Calculations on FeMn₂Ge₂ (space group Pnma) with r²SCAN yield a net spin moment of 1.77 μB per atom. With r²SCAN, we obtain for P₂TeO₄F₆ (space group Fdd2) a net spin moment of 0.00 μB per atom. Calculations on CsBi2F7 (space group C2/m) with r²SCAN yield a net spin moment of 0.00 μB per atom. Calculations on Rb2NaBiF6 (space group Fm-3m) with r²SCAN+rVV10 yield a net spin moment of 0.00 μB per atom. Calculations on Co₄TaP₃ (space group Imm2) with r²SCAN yield a net spin moment of 0.00 μB per atom. With r²SCAN+U, we obtain for Co₂Ni₂O₅ (space group C2/m) a net spin moment of 0.00 μB per atom. With r²SCAN, we obtain for FeMn₅C₃ (space group P2₁) a net spin moment of 1.70 μB per atom. With r²SCANh, we obtain for LuSI (space group Pmmn) a net spin moment of 0.00 μB per atom. With r²SCAN, we obtain for CuCoC₂O₆ (space group P1̄) a net spin moment of 0.20 μB per atom. Calculations on ZnLi₂F₄ (space group Imma) with r²SCAN yield a net spin moment of 0.00 μB per atom. Calculations on NbSiO₄ (space group I4₁/amd) with r²SCAN+rVV10 yield a net spin moment of 0.00 μB per atom. Calculations on cubic MoC (space group Fm3̄m) with PBE yield a net spin moment of 0.00 μB per atom. Calculations on VCrKF₆ (space group F4̄3m) with r²SCAN+U yield a net spin moment of 0.00 μB per atom. With r²SCAN, we obtain for Be₂Ta₆Sc₂C₉ (space group R3̄m) a net spin moment of 0.00 μB per atom. Calculations on MnMg₃Te₄ (space group Pm) with r²SCAN+rVV10 yield a net spin moment of 0.00 μB per atom. With r²SCAN, we obtain for pyrite TiO₂ a net spin moment of 0.00 μB per atom. With r²SCAN+U, we obtain for Bi2Fe2Al2O9 (space group Pbam) a net spin moment of 0.00 μB per atom. With PBE, we obtain for Ti2Ni2GeSi (space group Pmc21) a net spin moment of 0.00 μB per atom. Calculations on LuBr₂Cl (space group C2/m) with HSE06+D3 yield a net spin moment of 0.00 μB per atom. With r²SCAN+rVV10, we obtain for Mg2In2S5 (space group P-3m1) a net spin moment of 0.00 μB per atom. Calculations on K3MoO3 (space group R-3) with r²SCAN yield a net spin moment of 0.00 μB per atom. With r²SCAN, we obtain for SnBaN₂ (space group I4̄2d) a net spin moment of 0.00 μB per atom. With HSE06, we obtain for Lu₂S₃ (space group R3̄c) a net spin moment of 0.00 μB per atom. With r²SCAN, we obtain for full-Heusler MnRh₂Sb (space group Fm3̄m) a net spin moment of 1.38 μB per atom. With r²SCAN, we obtain for tetragonal W₂GdNaO₈ (space group I4̄) (remark: the magnetic order is undecided) a net spin moment of 0.58 μB per atom. Calculations on HfIrGa2 (space group Cmcm) with r²SCAN yield a net spin moment of 0.00 μB per atom. Calculations on GaCaRbF₆ (space group F4̄3m) with PBE yield a net spin moment of 0.00 μB per atom. With r²SCAN, we obtain for Sm2O3 (space group C2/m) (remark: 4f moments left out) a net spin moment of 0.00 μB per atom. With r²SCAN, we obtain for ScGd₂Si₂ (space group P4/mbm) a net spin moment of 0.00 μB per atom. Calculations on PbK₂F₆ (space group P3̄m1) with r²SCAN yield a net spin moment of 0.00 μB per atom. Calculations on Li₂NaCl₃ (space group Cmc2₁) with r²SCAN yield a net spin moment of 0.00 μB per atom. Calculations on HfSrTeO₆ (space group P312) with r²SCAN yield a net spin moment of 0.00 μB per atom.